DFT results

We ran r2SCAN on a (30-31) slab of 2H-barium nickelate (space group P63/mmc, no. 194) (spin-paired calculation) (remark: may be polar) and found that its specific surface energy is 1.11 J/m^2.

We ran Slack's formula on r²SCAN's elastic constants on Al12 Ba1 O19 (space group P63mc, no. 186) and found that its lattice thermal conductivity estimated with the Slack equation at 300 K is 9.9 W/mK.

When As1 Cd1 Ga1 S1 (space group R3m, no. 160) is calculated with r²SCAN+rVV10, the net spin moment is 0.00 μB/atom.

We ran r²SCAN+rVV10 on Ga1 La5 Te4 (space group I4/m, no. 87) and found that its shear modulus is 30 GPa and its elastic modulus is 77 GPa.

We ran r2SCAN on Au1 Ba2 Ir1 (space group P-3m1, no. 164) and found that its cell volume per atom is 31.2 A^3/atom.

We ran r2SCAN on Ti3SnO (space group Pm-3m) and found that its net spin moment is 0.67 μB/atom.

We ran time-dependent r²SCAN on Al1 Fe4 (space group I4/m, no. 87) and found that its main EELS peak energy (TDDFT) is 20.9 eV.

When Ga1 Pd2 Sb1 (space group P21/m, no. 11) (spin-paired calculation) is calculated with r2SCAN, the cell volume per atom is 18.0 A^3/atom.

We ran r2SCAN on the (112) surface of YHf2N3 (space group I4/mmm) and found that its vacuum work function is 2.16 eV.

We ran r²SCAN+rVV10 on Ag1 In1 S4 Si1 (space group I-4, no. 82) and found that its bulk modulus B_0 is 39 GPa.

We ran PBEsol on C1 Re2 Si1 Y1 (space group Pnma, no. 62) and found that its formation energy is -0.51 eV per atom.

When delafossite silver ferrite (space group R-3m, no. 166) is calculated with r²SCAN+U, the largest local moment is 4.01 μ_B, the magnetization is 0.00 T and the energy of the lowest non-ferromagnetic order relative to the ferromagnetic state is -12 meV per magnetic atom.

When barium zincate (space group P3121, no. 152) is calculated with r²SCAN+rVV10, the static relative permittivity is 13.1.

When germanium disulfide (space group Fd-3m, no. 227) is calculated with r2SCAN, the shear modulus is 39 GPa and the elastic modulus is 97 GPa. Experimentally, GeS2 (amorphous) has a shear modulus of 8.9 GPa and a Young's modulus of 20 GPa.

When the (11-20) surface of YMgPd (space group P-62m) is calculated with r2SCAN, the specific surface energy is 1.08 J/m^2.

We ran r2SCAN on a (111) slab of Ga5 Zr3 (space group Cmcm, no. 63) and found that its vacuum work function is 4.43 eV.